Crystal & Symmetry & System & Method & Remark & Result \\
\hline
HfO2 on SiO2/Si(001) & - & O atom (bonded to 2 Si at 1.60 to 1.63 Å with an angle of 136°; 4.9 Å from the defect's centre; 1.7 Å into the amorphous SiO2 from the SiO2/HfO2 interface nearest the channel's upper face) at an O vacancy (charge 0; 0.1 Å into the amorphous HfO2 from the SiO2/HfO2 interface nearest the channel's upper face) in a stack & r2SCAN ΔSCF on HSE06 geometries & atoms' shifts narrowly missed their lab check; one small model of the interface; includes a wider rearrangement of the stack; atoms move off their sites & ΔE_B(O 1s) relative to the same atom in the defect-free system -0.04 eV \\
Sn interstitial in amorphous SiBCN with an H content of 8% & - & in charge state 0, mean value across supercells & r2SCAN meta-GGA & the glass is a bond-switching model & Sn Bader charge, transition-state configuration of migration 1.27 e; saddle-point net spin moment for migration 0.0 Bohr magnetons; Sn nearest-neighbor distance at the top of the migration barrier 2.24 Å; deformation energy of the glass at the diffusion transition state 3.08 eV \\
ordered Hf0.5Zr0.5O2 & Pc, no. 7 & F dopant on an O site neighboring an Al dopant on a Zr site, chemically ordered alloy, most stable configuration at every charge state & r2SCAN meta-GGA & one charge would lose its carrier to a band; not checked against measurements & acceptor ionization energy (0/1-) 4.55 eV; shift per unit pressure of the (0/-1) defect level measured from the valence band edge, E_T − E_V 13 meV/GPa; pressure derivative of the (0/-1) level depth below the conduction-band minimum 0 meV/GPa \\
the reaction MoI4* + H* → MoI3* + HI* on Si-terminated tetragonal MoSi2(112) precovered with 7.3 H per nm² & - & 1.24 nm² cell & optB88-vdW//rev-vdW-DF2 & the same calculation in rev-vdW-DF2 missed its lab check on clean surfaces' barriers; the surface itself rearranges; the layer rearranges into a higher form than its reference, and a lower one may exist; the clean surface was searched harder than the layer; only an estimate, as no saddle converged & change in apparent activation energy relative to the clean surface, both measured from the gas phase 1.92 eV \\
the reaction Cu(Cp)* → Cu(cyclo[CCHCHCHCH])* + H* on Cu(111) & - & - & optB88-vdW//rev-vdW-DF2 & the same calculation in rev-vdW-DF2 missed its lab check & activation energy (E_a) relative to the adsorbed reactant state 1.69 eV \\
aqueous-phase hydrolysis of the Si-O linkage by H3O⁺ in the Si(CH3)(OH)2-OSiH3 cluster representing a low-κ organosilicate dielectric & - & no further explicit waters, etchant at 1 mol/L, associative path & DLPNO-CCSD(T)/CBS//B3LYP-D4 plus ωB97M-V/SMD solvation & this method missed its lab check; with so few waters the barrier may be far off & effective activation Gibbs energy at 25 °C (maximum rise above the lowest preceding minimum, reactants included) 70.9 kJ mol⁻¹; per-bond log10 TST rate (rate in s⁻¹) for 1 M etchant at T = 25 °C 0.4 \\
the reaction Mo((CH3)3CN)2* → Mo((CH3)3CN)* + (CH3)3CN* on Mo/N-terminated β-Mo2N(001) & - & - & harmonic transition-state theory on rev-vdW-DF2 & this method missed its lab check on barriers; the program warned about an electronic state & log10(k_1/s⁻¹), forward step, T = 200 °C -5.6; log10(k_1/s⁻¹), forward step, T = 300 °C -2.3; log10(k_1/s⁻¹), forward step, T = 400 °C 0.0; log10 of the reverse rate coefficient in s⁻¹ per surface site at 300 °C, for unit coverages of the reacting species 7.6 \\
beta-Ga2O3 & C2/m & Ge on Ga's site next to Ti on Ga's site, charge +1, spin 1/2, on the Ga site with 4 O at a mean 1.84 Å and the Ga site with 6 O at a mean 2.00 Å, about C1 symmetry, nucleus: O with 2 Ga at 1.82 to 1.94 Å and 1 Ti at 2.00 Å, 2.0 Å from the atom with the most spin & HSE06 hybrid DFT & - & local p-channel spin population (PAW-sphere projection) -0.002 electrons \\
the reaction CH3CH(CH3)OH* → CH3CH(CH2)OH* + H* on Ru(0001) precovered with 5.9 CH3 per nm² & - & 1.02 nm² cell & optB88-vdW//rev-vdW-DF2 & the same calculation in rev-vdW-DF2 missed its lab check on clean surfaces' barriers & activation energy (E_a) relative to the adsorbed reactant state 0.90 eV; change in apparent activation energy relative to the clean surface, both measured from the gas phase 0.35 eV \\
gaseous Zr(SiH3)(NMe2)3 & - & name: tris(dimethylamido)(silyl)zirconium & B2GP-PLYP-D3(BJ)//ωB97X-D3(BJ) & not checked against measurements & vertical IP 7.77 eV; adiabatic ionisation potential (AIP) 7.10 eV; EA_ad -0.03 eV; anion VDE 0.48 eV \\
EtOH adsorbed on Ge(111), with one H on each top Ge atom & - & intact molecule, surface coverage 0.80 nm^-2 & HSE06-D3//r2SCAN+rVV10 & not checked against measurements & adsorption energy (negative if bound) -0.26 eV \\
clean (100) facet of TiN & - & ordered monolayer of the carboxylic acid C7H5F9O2 (R-COOH → RCOO* + ½ H2, R = 1H,1H,2H,2H-perfluorohexyl), 3.74 molecules/nm², 2 per cell & rev-vdW-DF2 & this kind of calculation missed its lab check; such tilts were far too large & average tail tilt angle from the surface normal 35.5 degrees \\
ZrO2, tetragonal, S.G. P42/nmc, cation sites 3.12% Ba and 3.12% W & - & σ = 0, single SQS configuration, Zr30BaWO64 & r2SCAN+rVV10 & - & average transverse effective charge Z*_T of Ba 2.85 e; average transverse effective charge Z*_T of Zr 5.44 e; average transverse effective charge Z*_T of W 6.27 e; average transverse effective charge Z*_T of O -2.69 e \\
a-SiO2-coated a-InGaZnO4 (model structure 2) & - & O atom (bonded to 1 N at 1.45 Å, 1 Ga at 1.97 Å and 1 In at 2.13 Å; bonded to the added N; 1.6 Å into the amorphous InGaZnO4 from the interface) at an O vacancy with added N (charge +1; 2.2 Å into the amorphous InGaZnO4 from the interface) in a stack & HSE06 ΔSCF & atoms' shifts narrowly missed their lab check; one small model of the interface; includes a wider rearrangement of the stack; atoms move off their sites & ΔE_B(O 1s) relative to the same atom in the defect-free system 0.90 eV \\
gaseous Sc(NH2)(OiPr)2⁺ & - & doublet, cation of: amidodiisopropoxoscandium & ωB97X-D3(BJ) & - & Hirshfeld atomic charge of Sc 0.91 e; Hirshfeld group charge q(NH2) of the amido ligand 0.33 e; Hirshfeld charge on each isopropoxo ligand -0.12 e; Hirshfeld spin density on Sc 0.04; Hirshfeld spin density on the amido ligand 0.95; Hirshfeld spin population on each isopropoxo ligand 0.00 \\
fluorinated monoclinic HfO2(001), with 7.6 bridging F per nm² & - & N atom (bonded to N and O) of intact adsorbed N2O, coverage 0.95 per nm² & HSE06 ΔSCF on r2SCAN+rVV10 geometries & not checked against measurements; one of several forms of this termination; the surface is metastable, as it has a lower form; less sure, as electrons probably drifted into a level that the hole pulls down & core-level N 1s binding-energy shift (relative to N bonded to N and O in gaseous N2O) -0.67 eV \\
tetragonal SrTiO3 & I4/mcm & vanadium (V, which isn't a vacancy) on Ti's site, charge -1, spin 1, about C1 symmetry, nucleus: O with 1 Ti at 1.88 Å, 1 V at 1.99 Å and 3 Sr at 2.66 to 2.76 Å, 1.99 Å from the atom with the most spin, mean of 2 alike & r2SCAN on HSE06 geometries & some of the distortion may be the host's own; in a test radical the isotropic part was over 25% off the all-electron value & ¹⁷O isotropic hyperfine coupling constant 2.58 MHz; A_dip(¹⁷O) (A∥ = A_iso + 2A_dip) -0.79 MHz \\
the reaction RuCl4* → RuCl3* + Cl* on Al-terminated RuAl(100) precovered with 2.8 CH3CH(CH2)CH3 per nm² & - & 1.07 nm² cell & harmonic transition-state theory on optB88-vdW//rev-vdW-DF2 & the same calculation in rev-vdW-DF2 missed its lab check on clean surfaces' barriers; the layer rearranges into a higher form than its reference, and a lower one may exist; may be too fast, as any rise to the separated fragments isn't counted & log10(k_1/s⁻¹), forward step, T = 200 °C 6.8; log10(k_1/s⁻¹), forward step, T = 300 °C 7.9; log10(k_1/s⁻¹), forward step, T = 400 °C 8.7 \\
4H-silicon carbide & - & Ti dopant on a Si site neighboring a Mg dopant on a Si site, charge-state-specific ground-state geometry & HSE06 hybrid DFT & not checked against measurements & defect relaxation volume in charge state -2 at E_F = E_VBM 13.3 Å³; Ω_rel for q = -2 with E_F at the conduction-band minimum 12.5 Å³; linear strain dependence of the formation energy under in-plane biaxial tension on (001), defect charge -2, Fermi level pinned at the valence band edge -300 meV/%; strain sensitivity of the defect formation energy under [100] uniaxial tensile stress, signed minimum over orientations (q = -2, Fermi level at VBM) -136 meV/%; strain coefficient of the formation energy (tension positive) for uniaxial loading along [100] with free lateral relaxation, most positive over orientations, charge -2, Fermi level at E_V -86 meV/% \\
gaseous BMe3(PMe3) & - & name: trimethyl(trimethylphosphine)boron & G0W0@ωB97X-D3(BJ)//ωB97X-D3(BJ) & - & BE of occupied level 1 (levels counted from the highest, degeneracies grouped) 9.3 eV; BE of occupied level 2 (levels counted from the highest, degeneracies grouped) 9.6 eV; BE of occupied level 3 (levels counted from the highest, degeneracies grouped) 12.4 eV; BE of occupied level 4 (levels counted from the highest, degeneracies grouped) 12.6 eV; BE of occupied level 5 (levels counted from the highest, degeneracies grouped) 13.4 eV; BE of occupied level 6 (levels counted from the highest, degeneracies grouped) 14.3 eV \\
hydroxylated α-Al2O3(0001) termination with 15.3 μ-OH/nm² & - & O atom (in C4H10AlO3; bonded to 2 O) of the adsorbed product of the step O-AlEt2* + O3 → O-AlEt(CH2CH2-OOOH)* (earlier: AlEt3 monomer binds at O-H and loses Et as C2H6), at a coverage of 0.73/nm² & HSE06 ΔSCF on r2SCAN+rVV10 geometries & its lab check passed, but had no case like this; the product may have lower forms; less sure, as electrons probably drifted into a level that the hole pulls down & E_B(O 1s) (adsorbate-free surface E_vac = 0, calibrated to one experimental line) 539.34 eV; O 1s chemical shift referenced to the substrate's own O 1s line 5.19 eV \\
SiO2(101) (α-cristobalite, 4.9 single silanols/nm²) & - & band of the O-H stretch of weakly hydrogen-bonded OH bonded to Si (mixed with the O-H stretch of hydrogen-bonded OH bonded to Hf; one mode per cell) at the reacting site after the step O-HfBr3* + H2O → O-HfBr2(OH)* + HBr (earlier: HfBr4 binds at O-H and loses Br as HBr), 1.6 nm² per periodic cell & DFT (PBEsol) & not checked against measurements; the product may have lower forms & per-cell infrared absorption intensity for light polarized normal to the surface 48 km/mol \\
N on O's site near the interface of amorphous SiO2 on β-Ga2O3(-201) & - & 3.1 Å into the β-Ga2O3 from interface 1 & HSE06 hybrid DFT & one site in one model; this method missed its lab check & ε(+1/0) − E_VBM(β-Ga2O3) 1.39 eV; ε(0/-1) − E_VBM(β-Ga2O3) 1.58 eV \\
GaF3(01-12) at its fivefold site & - & ligand transfer F* + SiCl4 → Cl* + SiFCl3, which hands Cl to a top Ga atom (originally bonded to 5 F; already with 1 Cl in place of as many F), 2.01 nm² slab cell & rev-vdW-DF2//r2SCAN+rVV10 & not checked against measurements & E_ads before reaction (negative = bound) -0.42 eV \\
ordered In0.25Al0.75P & P-43m, no. 215 & C at an interstitial site, chemically ordered alloy & HSE06 hybrid DFT & a lower state may be missing; a charge may not be stable; the host's gap may be too narrow; this method missed its lab check & double donor level (2+/1+) above E_v 0.16 eV; double donor level (2+/1+) below E_c 2.24 eV; double acceptor level (1-/2-) above E_v 2.39 eV; double acceptor level (1-/2-) below E_c 0.01 eV \\
wurtzite zinc oxide & P63mc, no. 186 & Li at an interstitial site neighboring a Cu dopant on a Zn site, charge +1, C1 symmetry, local vibrational mode: the 2nd highest of 2, mostly of atoms other than the defect's Li, in a phonon gap & r2SCAN meta-GGA & its lab check passed, but had no case like this & harmonic wavenumber 308 1/cm; harmonic LVM frequency with one ¹⁶O located 1.88 Å from the defect Li replaced by ¹⁸O 299 1/cm \\
reaction 3 Ni(tmeda)Cl2(g) + 1/2 [AlCl3]2(g) + 9/2 H2(g) → Ni3Al(s) + 3 tmeda(g) + 9 HCl(g) & - & tmeda: tetramethylethylenediamine & RPBE//rev-vdW-DF2 & this method missed its lab check, putting depositions too far uphill & reaction energy from total electronic energies 2.64 eV; Gibbs free energy of reaction at 200 °C and 1 bar partial pressure of each gas -1.06 eV; Gibbs free energy of reaction at 300 °C and 1 bar partial pressure of each gas -1.76 eV; Gibbs free energy of reaction at 400 °C and 1 bar partial pressure of each gas -2.46 eV \\
C on Si's site near the interface of nitrided SiO2 on the polar faces of 4H-SiC & - & 1.1 Å into the 4H-SiC from interface 2, the C face, (000-1), of 4H-SiC against nitrided SiO2, at a site bonded to 2 C + 2 N & HSE06 hybrid DFT & one site in one model; one charge is only metastable; its depth differs with its charge; this method missed its lab check & (-3/-4) charge transition level above the VBM of amorphous SiO2 6.17 eV; (-3/-4) charge transition level below the CBM of amorphous SiO2 1.30 eV \\
cubic indium oxide & - & Mg dopant on an In site neighboring a Ge dopant on an In site, charge +1, spin 1/2, on the In site with 6 O at a mean 2.18 Å and the In site with 6 O at a mean 2.19 Å, about C1 symmetry, nucleus: In with 5 O at 2.09 to 2.19 Å, 2.6 Å from the atom with the most spin & DD-PBE0 on HSE06 geometries & a lower, rearranged state exists & quadrupolar coupling constant C_Q of ¹¹⁵In -137 MHz; spin density integrated over the atom's Voronoi cell -0.003 electrons \\
β-Si3N4(0001) with NH2 and NH coverages of 6.0 and 6.0 nm⁻² & - & band of the rock of CH3 bonded to Si (mixed with the Si-N stretch of NH2 bonded to Si; the highest in wavenumber of 3 such; 3 modes per cell) at the reacting site after the step N-H* + SiMe3Cl → N-SiMe3* + HCl, 1.5 nm² per periodic cell & r2SCAN+rVV10 & such values missed their lab check in r2SCAN+rVV10; the product may have lower forms & min. harmonic freq. in the band 845 1/cm; ω_harm (highest mode of the band) 873 1/cm; ν̃_harm (E ⊥ surface) 865 1/cm; harmonic wavenumber for an electric field parallel to the surface 855 1/cm \\
bare Mo(110) surface & - & gain peak (mostly the scissor of CH2 bonded to C and two Mo) in the infrared difference spectrum (after less before, reacting groups only, field normal to the surface, 20 cm-1 line width) of the step Et* → CH2=CH2* + H* (earlier: Et is adsorbed alone), 1.1 nm² per periodic cell & r2SCAN+rVV10 & not checked against measurements; the product may have lower forms & IR intensity gain per cell, expressed as a single line of equal peak height 2.0 km/mol \\
CoH(PF3)4 adsorbed on the CH3-precovered Si-terminated CoSi2(111) surface (4.0 CH3/nm²) & - & slab cell with a surface area of 1.49 nm² & r2SCAN+rVV10//rev-vdW-DF2 & the same calculation in rev-vdW-DF2 missed its lab check on clean surfaces & adsorption energy E_ads (negative = bound) -0.44 eV; adsorption energy relative to that on the clean surface (positive = destabilized) 0.17 eV \\